Simulation summary

r²SCAN predicts that a 2D form of NbSeSBr2 (C2/m, no. 12) (2L) has a valence band maximum below the vacuum level of 5.7 eV. r²SCAN predicts that neutral interstitial B in manganese diboride (P6/mmm, #191) (24-atom cell, B-rich) (remark: doubtful: it includes the strain energy of another functional's geometry) has a defect formation enthalpy ΔH$_{f}$ of 5.5 eV. vdW-DF2 predicts that germanium (P6$_{3}$/mmc, #194) has a calculated electronic band gap of 0.0 eV. GGA-PBE gives the (110) surface of CuInAl (F-43m) (10.8 Å film) an average nearest-neighbor distance ⟨d$_{NN}$⟩ of 2.622 Å, a height difference between the highest and lowest nuclei in the film of 9.066 Å and a smallest interatomic separation of 2.570 Å. PBE+D3(BJ) gives a 2D slab of TiSSe (P-3m1, #164) (3 layers) an average nearest-neighbor distance ⟨d$_{NN}$⟩ of 2.469 Å, a distance between the outermost atomic planes of 15.32 Å and an avg. interlayer spacing of 6.098 Å. RPBE gives ordered Ag$_{2}$PbSi$_{0.5}$Ge$_{0.5}$S$_{4}$ (C2, #5) a calculated electronic band gap of 0.0 eV. AM05 gives a neutral Sn-on-S antisite in a sheet of tin disulfide (36-atom cell) a net spin magnetization integrated over the cell of 2 Bohr magnetons and a maximum local spin moment of 0.392 Bohr magnetons. PET-OMAD-S (machine-learned potential) gives In6AlBN2P6 (Imm2) a longitudinal wave speed c$_{L}$ in a polycrystal of 5.312 km s⁻¹, a v$_{t}$ (polycrystal) of 2.837 km s⁻¹ and a Debye characteristic temperature from elastic data of 346.8 K. GGA-PBEsol predicts that the (110) face of Al$_{2}$CuAg (Pmmm, #47) (6.1 Å film) has an average DOS within approximately ±0.2 eV of the Fermi level of 0.356 states/eV per atom. PBE+D3(BJ) gives a substitutional Bi impurity at the Se site (site 4 of 4) in Ta$_{2}$Hf$_{3}$S$_{6}$Se$_{4}$ (P3m1, #156) (1 in 12) an average DOS within approximately ±0.4 eV of the Fermi level of 0.370 states/eV per atom. GGA-PBEsol gives a neutral W-on-Hf antisite in WHfO$_{5}$ (Pmc2$_{1}$, #26) (28-atom cell) an average displacement of first-nearest-neighbor atoms away from the defect site of -0.113 Å and a max. displacement of host atoms of 0.163 Å. mBJ predicts that Al$_{2}$GaScSiO$_{8}$ (Cm, #8) has a calculated electronic band gap of 5.3 eV. HSE06@PBE predicts that a sheet of SrPbBr2I2 (C2/m) (1 layer) has a calculated electronic band gap of 3.6 eV. GGA-PBE gives ordered Zr$_{0.75}$Ti$_{0.25}$O$_{2}$ (P-43m, #215) a ⟨ε$_{∞}$⟩ of 5.808. GGA-PBEsol predicts that PdIrGe (P4/nmm, #129) (remark: without LO-TO splitting) has an ω$_{max}$(Γ) of 285 cm-1. In experiments on Al3Ni2 (P-3m1), a = 4.036, c = 4.9 Å (Al3Ni2 type) and the density is 4.9 g/cm³. GGA-PBE gives delta-Al$_{3}$Ni$_{2}$ (P-3m1, #164) a cell length a of 4.042 Å, a length of lattice vector c of 4.907 Å, a D$_{calc}$ of 4.743 g cm⁻³, an average nearest-neighbor distance ⟨d$_{NN}$⟩ of 2.445 Å and a mean Al–neighbor distance (6 nearest neighbors) of 2.512 Å. PET-MAD-S 1.6 (machine-learned potential) gives the (100) face of PtTiSi$_{2}$ (Pmn2$_{1}$, #31) (6.0 Å film) a surface energy per unit area of 1.3 J m⁻². WC gives a neutral Ta-on-W antisite in WTaTe$_{4}$ (P-6m2, #187) (24-atom cell, from the pure elements) (remark: doubtful: it includes the strain energy of another functional's geometry) a defect formation enthalpy ΔH$_{f}$ of -0.8 eV. PBE+D3(BJ) gives ScSbSeTe$_{2}$ (R3m, #160) (remark: doubtful) an average DOS within approximately ±0.2 eV of the Fermi level of 0.021 states/eV per atom. r²SCAN gives the (100) surface of RuIr5 (C2/m) (6.6 Å film) a workfunction of 5.3 eV. LDA gives a substitutional P impurity at the S site (site 3 of 3) in ordered SnS$_{0.75}$Se$_{1.25}$ (P1, #1) (1 in 6) a calculated HOMO-LUMO gap of 0.000 eV. r²SCAN+D3(BJ)-ATM predicts that the (11-20) face of Nb$_{2}$TaZrN$_{4}$ (P3m1, #156) (7.5 Å film) (remark: doubtful: it includes the strain energy of another functional's geometry) has a surface energy per unit area of 2.9 J m⁻². GGA-PBEsol gives neutral interstitial Al in Al$_{4}$PN$_{3}$ (P-43m, #215) (32-atom cell) a calculated HOMO-LUMO gap of 0.000 eV. GGA-PBEsol predicts that a neutral O interstitial defect in In$_{3}$NPAs (Imm2, #44) (30-atom cell, from the pure elements) has a defect formation enthalpy ΔH$_{f}$ of -1.2 eV. GGA-PBE predicts that a substitutional Sn impurity at the Al site (site 3 of 7) in ordered Ta$_{0.5}$Nb$_{0.5}$Al$_{3}$ (C2/m, #12) (4.17% Sn) has an average DOS within approximately ±0.4 eV of the Fermi level of 0.187 states/eV per atom. LDA predicts that TiNbMn2Fe2 (Cmc21) has an average DOS within approximately ±0.4 eV of the Fermi level of 1.396 states/eV per atom and an energy of mixing ΔE$_{mix}$ (reference states: TiNbFe$_{4}$ and TiNbMn$_{4}$, both in space group P63mc) of -0.371 meV atom⁻¹. PBE+D3(BJ) gives VTiS$_{4}$ (P2/m, #10) a formation enthalpy of -1.2 eV per atom. MS2 gives a substitutional B impurity at the C site in magnesite (magnesium carbonate) (R-3c, #167) (25% B) a calculated widest gap in the density of states around E$_{F}$ of 4.600 eV and a calculated HOMO-LUMO gap of 0.000 eV. r²SCAN predicts that the (001) surface of W2MoSi6 (C222) (19.9 Å film) has a workfunction of 4.2 eV. GGA-PBEsol predicts that the (001) surface of Ru2Ni2Cu (C2/m) (16.1 Å film) has a surface energy per unit area of 3.5 J m⁻². GGA-PBEsol predicts that the (100) face of manganese aluminum boride MAB phase (10.1 Å film) has a workfunction of 4.6 eV. GGA-PBEsol predicts that a neutral Ti vacancy (site 2 of 3) in HfTi5N6 (C2/m) (24-atom cell) has an average displacement of first-nearest-neighbor atoms away from the defect site of 0.069 Å and a max. displacement of host atoms of 0.084 Å.